First-principles data

Calculations on gaseous CrO2(OH)(OiPr) (name: hydroxo(isopropoxo)dioxochromium) with ωB97M-V//ωB97X-D3(BJ) yield an energy of the optimised anion relative to the vertically formed anion of -0.78 eV.
Calculations on an S atom replacing Si at the coincident-lattice interface between tetragonal MoSi$_{2}$(110) and the (001) face of TiN (one solute atom per 1.06 nm², matched at 6:12 surface cells, rotated by 1.7°, TiN strained by 2.7% and -3.8%) with RPBE (remark: not checked against measurements; an idealized interface, with no sites tried inside the TiN) yield a solute binding energy at the most stable site relative to a substitutional site in bulk MoSi$_{2}$, negative if bound of -1.46 eV.
Calculations on the gas-phase reaction Rh(EtCp)(CO)2 + OH ⟶ Rh(cyclo[C(CH$_{2}$CH$_{2}$)CHCHCHCH])(CO)$_{2}$ + H$_{2}$O, an abstraction with transition-state theory with Eckart tunneling on PBE0-D3(BJ)//ωB97X-D3(BJ) (remark: not checked against measurements) yield a log10 k$_{HPL}$ at 100 °C (k in cm³/molecule/s) of -11.2, a log10 k$_{HPL}$ at 200 °C (k in cm³/molecule/s) of -11.7, a log10 k$_{HPL}$ at 300 °C (k in cm³/molecule/s) of -12.0 and a log10 k$_{HPL}$ at 400 °C (k in cm³/molecule/s) of -12.1.
Calculations on the displacement of 2 H$_{2}$O from aqueous [Fe(H$_{2}$O)$_{6}$]³⁺ by one C$_{6}$H$_{8}$N$_{3}$O$_{2}$⁻ anion to form [Fe(C$_{6}$H$_{9}$N$_{3}$O$_{2}$)(OH)(H$_{2}$O)$_{3}$]²⁺ (ligand, in any protonation state: L-histidinate) with ωB97M-V/SMD//B3LYP-D4 with no outer waters (remark: this method missed its lab check; the method's mean absolute error on like measurements is 9.3 log units) yield a log₁₀ K$_{bind}$ (25 °C) of 30.8 and a standard Gibbs energy of reaction (Δ$_{r}$G°) at 25 °C of -175.8 kJ/mol.
Calculations on an O atom (bonded to 2 Ga and 1 Zn; 2.90 Å from the defect) at an O vacancy (charge 0; the missing O was bonded to 1 In, 1 Ga and 1 Zn; nearest metals Ga at 1.6 Å, Zn at 1.8 Å, In at 2.5 Å, Zn at 3.2 Å and Ga at 3.3 Å) in amorphous multicomponent oxide with In, Ga and Zn cations in a mole ratio of 1:2:1 with LAK on r2SCAN geometries (remark: such values missed their lab check; a learned potential made the glass; the sign means little, as η is near 1) yield a nuclear quadrupole coupling constant C_Q of ¹⁷O of -4.59 MHz.
Calculations on an O vacancy near the interface of amorphous Y2O3 on amorphous SiO2 (0.7 Å into the amorphous Y2O3 from interface 1, total charge 0, reaction: the O vacancy + H2 → 2 H on its cations) with RPBE (remark: one path at one site in one model; the H2 is bound to the site; not checked against measurements) yield an activation energy for the reverse reaction, E$_{a}$,r of 1.22 eV.
Calculations on an ordered monolayer of the phosphonic acid C18H39O3P (R-PO(OH)2 → RPO3* + H2, R = octadecyl) on unmodified cobalt (0001) with rev-vdW-DF2 (remark: not checked against measurements; a small difference, which magnifies errors) yield a reaction energy ΔE$_{r}$ per molecule inserted into the monolayer (from 3.17 to 3.81 molecules/nm², negative if downhill) of -0.7 eV and a reaction energy ΔE$_{r}$ per molecule inserted into the monolayer (from 3.81 to 4.76 molecules/nm², negative if downhill) of -5.0 eV.
Calculations on the point defect $\mathrm{Au_{Ga}}$ in GaN (charge +1, spin 3/2, about C3v symmetry, nucleus: Ga with 4 N at 1.93 to 1.95 Å, 3.24 Å from the atom with the most spin, mean of 6 alike) with DD-PBE0 on HSE06 geometries (remark: the isotropic part lacks core polarization) yield an isotropic hf interaction constant a of ⁶⁹Ga of -17.5 MHz and a Ga-69 dipolar hyperfine constant A$_{dip}$ (A∥ = A$_{iso}$ + 2A_dip) of -0.73 MHz.
With transition-state theory with Eckart tunneling on ωB97M-V//ωB97X-D3(BJ), we obtain for the gas-phase ligand exchange MoHCp(CO)3 + SiH2Cl2 → MoCpCl(CO)3 + SiH3Cl (remark: not checked against measurements; part of the path wasn't followed, so the barrier may be higher) a log10 P$_{rxn}$ (per collision, T = 100 °C, high-pressure limit) of -27.1, a log10 P$_{rxn}$ (per collision, T = 200 °C, high-pressure limit) of -22.6, a log10 P$_{rxn}$ (per collision, T = 300 °C, high-pressure limit) of -19.7 and a log10 P$_{rxn}$ (per collision, T = 400 °C, high-pressure limit) of -17.6.
Calculations on a Zn atom (bonded to 4 O at 1.92 to 2.05 Å) (the higher in coupling of 2 such) in amorphous gallium-zinc oxide (1:2 Ga:Zn) (defect-free, quenched sample 5) with LAK on r2SCAN geometries (remark: such values missed their lab check; a learned potential made the glass) yield a ⁶⁷Zn NMR quadrupolar coupling parameter C_Q of 19.0 MHz.
Calculations on a freestanding (101) thin film (t = 3.09 nm) of Os$_{2}$Al$_{3}$ (space group I4/mmm, No. 139) (51 atomic layers, both faces Al-terminated and cut 0.59 Å above the next Al layer) with PBEsol on rescaled r2SCAN geometries (remark: functionals differ widely on its moments) yield an electronic density of states at the Fermi energy, N(E$_{F}$) of 0.362 states/(eV atom).
With harmonic transition-state theory on optB88-vdW//rev-vdW-DF2, we obtain for the reaction Cu(hfac)(vtms)* + O* → Cu(vtms)* + CF3C(O)2CHC(CF3)O* on Cu(111) (hfac: hexafluoroacetylacetonate, vtms: vinyltrimethylsilane, SiC5H12) (remark: the same calculation in rev-vdW-DF2 missed its lab check on barriers; only an estimate, as no saddle converged) a log₁₀(k$_{1}$/s⁻¹), forward step, per site with θ = 1 for each adsorbed reactant, T = 200 °C of 3.6, a log₁₀(k$_{1}$/s⁻¹), forward step, per site with θ = 1 for each adsorbed reactant, T = 300 °C of 5.1, a log₁₀(k$_{1}$/s⁻¹), forward step, per site with θ = 1 for each adsorbed reactant, T = 400 °C of 6.1 and a lg(k$_{rev}$/s⁻¹) at 300 °C, site-normalised, unit coverages of 8.6.
With r2SCAN (VASP), we obtain for I substituting for Se at the I2 intrinsic stacking fault on (0001) in CdSe (space group P6$_{3}$mc, No. 186) (charge +1) (remark: not checked against measurements; uncertain by about 0.01 eV from the potential step across the fault) a dopant segregation energy at the site closest to the fault plane, taken from the side of the polar fault with the lower dopant energy, negative values meaning segregation is favored of 0.016 eV and a dopant segregation energy at the most favorable site near the fault, taken from the side of the polar fault with the lower dopant energy, negative values meaning segregation is favored of 0.003 eV.
With r2SCAN, we obtain for Al_i in amorphous Ge$_{2}$As$_{3}$Se$_{5}$ (charge +1, mean over cells) (remark: not checked against measurements; a learned potential made the glass; a saddle is unconfirmed; the guest binds to a flaw of the glass in some cells; a lower path may be missing) a ΔE‡ for 10 Å migration from the lowest-energy site of 2.64 eV.
Calculations on a slab of AlN(0001) passivated with OH on ¾ of its uppermost Al atoms and H$_{2}$O on the remaining ¼, at an added HCl coverage of 6.0 per nm² (1.00 nm² cell) with r2SCAN+rVV10 (remark: a rebuilt layer, which a real surface needn't reach; the polar slab has an unscreened field; the starting surface has a lower form) yield a ΔV$_{vac}$ relative to the unmodified surface, referenced to the bulk-like potential in the slab interior of 1.27 eV.
Calculations on Ru(chd)(CO)3 adsorbed on Al-terminated RuAl(100) precovered with 16.1 H per nm² (1.61 nm² cell, chd: 1,3-cyclohexadiene) with RPBE//rev-vdW-DF2 (remark: the same calculation in rev-vdW-DF2 missed its lab check on clean surfaces) yield an adsorption energy E$_{ads}$ (negative = bound) of 0.00 eV and a shift in adsorption energy vs. the clean surface (positive if weaker) of -0.28 eV.
Calculations on the point defect $\mathrm{Ag_{Al}}$ in alpha-Al$_{2}$O$_{3}$ (space group R$\bar{3}$c, No. 167) (net spin 2 μB at charge 0 and 1 μB at charge -1) with HISS + one-dimensional multiphonon theory with HSE06 coupling (remark: the carrier changes its orbital on the way; other routes probably dominate; depends on where the coupling is taken; such values missed their lab check badly, and real capture can be far faster) yield a hole trapping cross-section at room temperature, direct multiphonon mechanism, trap charge -1 before capture of 7.7e-24 cm².
With r2SCAN, we obtain for the point defect $\mathrm{N_{S}}$ in 2H-MoS$_{2}$ (space group P6$_{3}$/mmc, No. 194) (net spin 1 μB at charge 0 and 0 μB at charge -1) (remark: depends on the cell's size; such barriers missed their lab check, and real ones can be far lower) a Marcus barrier height for hole trapping at the defect with charge -1 of 0.19 eV.
Calculations on the reaction Ga(C2H5)3(g) → Ga(C2H5)2* + C2H5* (dissociative adsorption) at two atoms of one trimer (bare As and bare As) on clean (2×2)-reconstructed InAs(111)B surface (1.92 nm² cell) with RPBE//r2SCAN+rVV10 (remark: r2SCAN+rVV10 missed its lab check on barriers; other bonds change too) yield a backward reaction barrier of 0.51 eV.
With HSE06 on r2SCAN geometries, we obtain for an O atom (neighbours Ga at 1.81 Å (which has 4 O), In at 2.16 Å (6 O), In at 2.26 Å (6 O); 3.22 Å from the defect) at an O vacancy with one H 3.5 Å away (charge 0; as H on metal; the missing O was bonded to 1 In, 1 Ga and 2 Zn; the metals nearest to the vacant site are Zn at 1.6 Å, Ga at 2.1 Å, Zn at 2.2 Å, Zn at 2.2 Å and Zn at 3.6 Å) in amorphous form of InGaZnO$_{4}$ (remark: not checked against measurements; a learned potential made the glass; this form is never the stable one in HSE06) a one-third of the trace of the ¹⁷O hyperfine tensor of -12.8 MHz, a smallest-magnitude ¹⁷O A-tensor principal component of -2.2 MHz, a ¹⁷O hyperfine coupling A$_{yy}$ (intermediate-magnitude principal value) of -2.5 MHz and a ¹⁷O hyperfine tensor eigenvalue of greatest magnitude of -33.7 MHz.
Calculations on Pt adatom at a close-packed Ta(110) step with RPBE yield an E(step foot) − E(terrace) of -0.309 eV.
With LDA + Kubo-Greenwood on PBEsol geometries, we obtain for randomly distributed substitutional Ni on W sites in W (space group Im$\bar{3}$m, No. 229) (3.0 per 100 lattice sites, atoms at rest, averaged over directions) a ρ$_{0}$ of 20.5 micro-ohm cm and a ratio of residual resistivity ρ$_{0}$ to defect content of 6.8 μΩ cm per % of sites.
With RPBE//r2SCAN+rVV10, we obtain for the reaction OH* + tBuOH → OtBu* + H2O (surface group's replacement) on hydroxylated bixbyite In$_{2}$O$_{3}$(111), OH_br density = 3.4 nm⁻² (br = bridging) (1.78 nm² cell) (remark: not checked against measurements; the product isn't quite the equation's) a reaction energy from separated reactants to separated products of 0.29 eV, a ΔE$_{rxn}$ from the separated reactants to the adsorbed products, prior to desorption of 0.22 eV and a desorption energy of the gaseous product of 0.07 eV.
Calculations on P on Si's site with added H near the interface of nitrided SiO2 on the polar faces of 4H-SiC (5.8 Å into the 4H-SiC from interface 1, the Si face, (0001), of 4H-SiC against nitrided SiO2) with r2SCAN (remark: one site in one model; shallow levels aren't counted; the passivant doesn't stay bonded at the defect) yield a stable charge state at the VBM of 4H-SiC of 2 e and a thermodynamically stable charge state with the Fermi level at the 4H-SiC CBM of 0.00 e.